Calculated properties

- ordered Si<sub>0.25</sub>Ge<sub>0.75</sub>O<sub>2</sub> in C2/m, #12: DFT (r2SCAN) mean distance from the Si site to its 6 nearest neighbours 1.798 Å